First-principles data

Ge(100)-(2×1), with one OH and one H on each dimer, and every OH on the same side of the row, surface O atom (bonded to Ge, and to Ti of the adsorbate; level with the adsorbate-free surface's top heavy atom) beside the adsorbed product of the step O-H* + Ti(NMe2)4 → O-Ti(NMe2)3* + HNMe2, coverage 0.78 per nm² / PBEsol ΔSCF on r²SCAN+rVV10 geometries (remark: its lab check passed, but had no case like this; the product may have lower forms) / E_B(O 1s) (adsorbate-free surface E_vac = 0, calibrated to one experimental line) 534.83 eV
amorphous Si2N2O with 1.7 NH2, 3.4 OH and 3.4 NH per nm², etch step (*NH)2(*O)Si(OH) + HF(g) + NH3(g) → (*NH)(*O)SiF(OH) + *NH2 + NH3(g) (HF breaking the Si-N back bond, with NH3 as the proton's relay), at the Si that starts bonded to O at 1.62, O at 1.66, N at 1.70 and N at 1.73 Å, whose 1.73 Å bond breaks, 1.18 nm² cell / rev-vdW-DF2//r²SCAN+rVV10 (remark: not checked against measurements; its edge-sharing tetrahedra may be unusually reactive; one patch of a glass that a learned potential made; one site of one small amorphous model; the surface is metastable, as it has a lower form) / energy of the separated products relative to the separated reactants -1.07 eV / relative energy of the adsorbed product state (separated reactants = 0) -1.24 eV / desorption energy E_des of the volatile product 0.17 eV
a regular Si-Si bond near the interface of SiO2 on Si0.5Ge0.5(001) strained to Si, 1.6 Å into the Si0.5Ge0.5 from interface 1, total charge 0, reaction: Si-Si + NH3 → Si-NH2 + H-Si / RPBE + transition-state theory with a kT/h prefactor (remark: one path at one site in one model; an end point may not be fully relaxed; not checked against measurements) / log10 of the backward rate constant in s⁻¹, including ZPE correction, at 125 °C -5.7 / log10 of the backward rate constant in s⁻¹, including ZPE correction, at 400 °C 2.1
bare GaP(110) surface, neutral As atom on P's site, in-plane supercell area 1.25 nm² / r²SCAN+rVV10 (remark: this method missed its lab check) / segregation energy, 6th atomic layer → first (top) atomic layer (negative = favourable) -0.27 eV / E_seg(6→2), negative = favourable -0.01 eV / ΔE_seg from layer 6 to layer 3, negative when the atom prefers layer 3 -0.04 eV / E_seg, 6th → 4th layer (negative if favorable) 0.00 eV